DFT results

r²SCAN gives TaGe (#129) a magnetic moment of 0.0 μB per atom.
r²SCAN predicts that Ti3S4 (#176) has a magnetic moment of 0.0 μB per atom.
r²SCAN+rVV10 predicts that YInTe2 (#166) has a magnetic moment of 0.0 μB per atom.
r²SCAN gives Y2Al25N27 (F222) a magnetic moment of 0.0 μB per atom.
HSEsol gives Zn16Ge15BiSb31Te (#1) a magnetic moment of 0.0 μB per atom.
r²SCAN predicts that cubic SrSnO3 (Pm-3m) has a magnetic moment of 0.0 μB per atom.
r²SCAN predicts that WSeS (#58) has a magnetic moment of 0.0 μB per atom.
r²SCAN predicts that Zn2NCl (#33) has a magnetic moment of 0.0 μB per atom.